Simulation summary

| crystal | space group | case | functional | result | experiment |
|---|---|---|---|---|---|
| tetragonal bismuth(III) oxybromide | P4/nmm | biaxially strained by -1.5% in the (001) plane | HSE06+D3 | calculated E_gap 3.34 eV | unstrained BiOBr (P4/nmm): band gap 2.75 eV |
| CoCr₃ | Pm3̄n | -0.8% uniaxial strain parallel to [001] | PBEsol | near-Fermi-level density of states (DOS, window half-width ≈ 0.2 eV) 1.451 states/eV per atom; spin polarisation of the electronic states near the Fermi level -8.84 %; highest spin moment of any atom 0.659 μ_B; magnetocrystalline anisotropy energy (MAE, easy axis positive) 0.003 meV per atom; magnetocrystalline anisotropy constant K (K > 0 for an easy axis) 0.049 MJ/m³; orbital magnetic moment of the most magnetic element 0.035 μ_B | - |
| ordered YP₀.₂₅As₀.₂₅Sb₀.₅ | P2/m | - | PET-OMAD-S (machine-learned potential) | enthalpy of formation -1.40 eV per atom | - |
| SnH2F2 | C2/c | - | DD-r2SCANH | calculated minimum vertical band gap 8.558 eV | - |
| AlCuGa₄Te₈ | P4̄2m | - | HSE06 | lattice constant a 5.944 Å; c-axis lattice parameter 12.06 Å; density 5.418 g/cm^3; mean NN distance 2.616 Å; shortest Al–neighbor distance in the first coordination shell 2.637 Å; maximum distance from Al to its first-shell neighbors 2.637 Å | - |
| Co5WSi4 | P4/mmm | - | PBEsol | elastic constant C13 227.4 GPa; elastic constant C33 288.9 GPa; elastic constant C44 99.48 GPa; highest spin moment of any atom 0.529 μ_B; νH 0.356; speed of sound (longitudinal, polycrystalline) 6.213 km/s | - |
| ordered Hf₁.₅Ti₀.₅BiAs | P3̄m1 | P3̄m1 ordering, 0% unlike pairs | PBEsol | atomic volume 21.2 Å^3/atom | - |
| TiWN2 | P3m1 | +1.6% uniaxial strain along [1-100] | PBEsol | atomic volume 11.8 Å^3/atom | - |
| Ba₂CaSe₃ | P3̄m1 | - | HSE06 | calculated minimum vertical band gap 3.243 eV; reciprocal of the direction-averaged inverse hole effective mass 0.501 m₀ | - |
| MgZrPdIn | F-43m | - | r2SCAN | lowest zone-center optical phonon frequency (negative if imaginary) 70.81 1/cm | - |
| Au₄MnS₄ | I4̄2m | - | r2SCAN | near-Fermi-level density of states (DOS, window half-width ≈ 0.2 eV) 0.506 states/eV per atom; spin polarisation of the electronic states near the Fermi level 31.56 %; highest spin moment of any atom 4.113 μ_B | - |
| AsBiGaLa | C222₁ | under 2 GPa | PBEsol | atomic volume 25.1 Å^3/atom | - |
| I₆MnRb₂ | Fm3̄m | - | vdW-DF2 | net magnetization 0.35 Bohr magnetons per atom | - |
| Ba₂MgNRu | P4/mmm | - | LDA | near-Fermi-level density of states (DOS, window half-width ≈ 0.2 eV) 0.594 states/eV per atom | - |
| As₂BaCdCs₂ | C2 | - | PBEsol | energy difference ΔE with respect to the P4̄m2 ordered configuration 2.590 meV per atom | - |
| Al₅CoPt₄ | P4/mmm | - | r2SCAN | density 11.67 g/cm^3; mean NN distance 2.603 Å; lattice constant a 3.032 Å; c-axis lattice parameter 15.08 Å; average Pt-site bond length (first coordination sphere) 2.747 Å | - |